Computed values

r²SCAN+U predicts that cubic rubidium hexafluoromanganate(IV) has a ⟨V_Bader⟩(Rb) of 24.9 Å^3, a ⟨V_Bader⟩(Mn) of 6.1 Å^3 and a ⟨V_Bader⟩(F) of 15.4 Å^3.

r²SCAN gives O9Ru2Sr4 (P321) a ⟨V_Bader⟩(Sr) of 16.6 Å^3, a ⟨V_Bader⟩(Ru) of 9.9 Å^3 and a ⟨V_Bader⟩(O) of 14.6 Å^3.

r²SCAN+U+rVV10 predicts that I3Mn3O9Sb5 (P-1) has a ⟨V_Bader⟩(Mn) of 11.6 Å^3, a ⟨V_Bader⟩(Sb) of 21.5 Å^3, a ⟨V_Bader⟩(O) of 13.8 Å^3 and a ⟨V_Bader⟩(I) of 46.0 Å^3.

r²SCAN predicts that scandium hydroxide (R-3) has a ⟨V_Bader⟩(Sc) of 8.5 Å^3, a ⟨V_Bader⟩(O) of 15.4 Å^3 and a ⟨V_Bader⟩(H) of 1.7 Å^3.